Computed values

Sn4Ge4SSe7 (Pm), Te substituting for Se (site 5 of 5), 1 in 14
functional: HSE06 hybrid DFT
remark: doubtful: it includes the strain energy of another functional's geometry
substitution energy E_sub: 0.37 eV

BiGaRbH (#156), Sn substituting for Bi (Sn_Bi), site fraction 1/9
functional: r2SCAN meta-GGA
remark: doubtful
substitution energy E_sub: 0.87 eV

TaNb2VC4 (#123), Hf substituting for Nb (Hf_Nb), site fraction 1/8
functional: r2SCAN meta-GGA
remark: doubtful
substitution energy E_sub: -0.83 eV

Ga2In3As2Sb3 (#160), N substituting for As (N_As) (next to 4 In), site fraction 1/8
functional: r2SCAN+SOC
remark: doubtful: it includes the strain energy of another functional's geometry
substitution energy E_sub: 1.91 eV

ZnHgCd2Te4 (#38), vanadium substituting for Zn, site fraction 1/4
functional: r2SCAN+D3(BJ)-ATM
substitution energy E_sub: 0.75 eV

SnHfMg2O6 (#146), Lu substituting for Hf (Lu_Hf), site fraction 1/4
functional: r2SCAN meta-GGA
remark: doubtful
substitution energy E_sub: 3.18 eV

Ti3Ru8Al5 (I4mm), Zn substituting for Al (site 1 of 5), 1 in 10
functional: DFT (PBEsol)
substitution energy E_sub: 1.68 eV

PbCsAs (#8), Ba substituting for Cs (Ba_Cs), site fraction 1/12
functional: DFT (PBEsol)
substitution energy E_sub: -0.39 eV

Sn3InAu2 (#187), Hg substituting for Au (Hg_Au) (next to 1 Au, 1 In and 6 Sn), site fraction 1/12
functional: AM05
remark: doubtful: it includes the strain energy of another functional's geometry
substitution energy E_sub: 0.58 eV

In6ZnSiN8 (#111), Al substituting for Si (Al_Si), site fraction 1/4
functional: PET-OMat-S (machine-learned potential)
substitution energy E_sub: 0.20 eV

TaZn3 (P4/mmm), W substituting for Ta, 1 in 8
functional: r2SCAN meta-GGA
remark: doubtful: it includes the strain energy of another functional's geometry
substitution energy E_sub: 0.98 eV

TiHf4NbC6 (P3m1), N substituting for C (site 1 of 6), 1 in 24
functional: MACE-MPA-0 (machine-learned potential)
substitution energy E_sub: -2.00 eV

monoclinic silver(I) carbonate, Si substituting for C (Si_C), site fraction 1/6
functional: DFT-LDA
remark: doubtful: it includes the strain energy of another functional's geometry
substitution energy E_sub: -3.11 eV

FeRu5Sc6 (#12), Ni substituting for Ru (Ni_Ru) (site 1 of 3), site fraction 1/10
functional: r2SCAN meta-GGA
substitution energy E_sub: -0.05 eV

TaRhSi (Pnma), Nb substituting for Ta, 1 in 8
functional: r2SCAN+SOC
remark: doubtful: it includes the strain energy of another functional's geometry
substitution energy E_sub: -0.15 eV

L12 Rh3Ta, Sb substituting for Rh (Sb_Rh), site fraction 1/24
functional: HSE06 hybrid DFT
remark: doubtful: it includes the strain energy of another functional's geometry
substitution energy E_sub: 0.42 eV